Formula, Symmetry, System, experimental value, Theory, Remark, Result
zinc-blende InP, F-43m, C replacing In, "InP (F-43m): defect level above the valence band = 41.3 meV (for C, acceptor)", DD-RSH-CAM, a charge may not be stable; this method missed its lab check, acceptor ionization energy (0/-) 1.37 eV; (0/-) charge transition level below the CBM 0.08 eV
fully strained GaP on Si(001), -, mean line of the regular Ga atoms inside the GaP in a stack, -, PBEsol ΔSCF on HSE06 geometries, one small model of the interface, "difference of the Ga 2p binding energy from that of gaseous GaCl3 (the solid's counted from the valence band maximum of Si, and the gas's from the vacuum level) -8.81 eV"
SiH3CH2CHCH2 on Ni-terminated delta-Ni2Si(100) (axes b < a < c), -, -, -, detailed balance with unit sticking on RPBE//rev-vdW-DF2, the same calculation in rev-vdW-DF2 missed its lab check on binding energies, log10 of the desorption rate constant in s⁻¹ at 200 °C 2.1; log10 of the desorption rate constant in s⁻¹ at 300 °C 5.1; log10 of the desorption rate constant in s⁻¹ at 400 °C 7.1
zinc-blende GaSb, -, "In replacing Ga, neutral", -, r2SCAN + T-matrix and Boltzmann transport, this method missed its lab check, defect density required to reduce the lattice thermal conductivity by 10% at 300 K 2.1e+19 cm⁻³; defect density required to reduce the lattice thermal conductivity by 50% at 300 K 4.5e+20 cm⁻³
O/Ru(0001) with 23.8 O atoms nm⁻² adsorbed on the originally clean surface, -, 0.76 nm² cell, -, RPBE//r2SCAN+rVV10, "a rebuilt layer, which a real surface needn't reach; r2SCAN+rVV10 missed its lab check on level shifts; r2SCAN+rVV10's magnetism here may be an artefact", E_vac − E_F 5.89 eV; Δφ vs. the unmodified surface 1.10 eV
gas-phase electron-impact dissociative ionization CaCl + e⁻ → Ca⁺ + Cl + 2e⁻, -, -, -, B2GP-PLYP-D3(BJ)//ωB97X-D3(BJ), not checked against measurements, thermodynamic threshold energy at 0 K 10.14 eV
reaction of adsorbed IrF5 with adsorbed AlH3F to form adsorbed IrHF5 and AlH2F on Ir(111), -, -, -, harmonic transition-state theory on RPBE//rev-vdW-DF2, "a bond is so stretched that an adsorbate may be little more than its pieces; the barrier may be far too high, as the path may not begin at the reactant's lowest pose; no saddle, and the path may rise further", "base-10 logarithm of the per-site forward rate constant in s⁻¹ at 200 °C and unit coverages -12.2; base-10 logarithm of the per-site forward rate constant in s⁻¹ at 300 °C and unit coverages -7.9; base-10 logarithm of the per-site forward rate constant in s⁻¹ at 400 °C and unit coverages -4.9; log10 of the reverse rate coefficient in s⁻¹ per surface site at 300 °C, for unit coverages of the reacting species -4.9"
one In atom on free-standing monolayer 1T-PtSe2 with one Se vacancy in the upper face, -, where it lands from above, -, r2SCAN+rVV10, this method missed its lab check, "z − z_mid, with z_mid the mid-plane of the sheet 2.20 Å"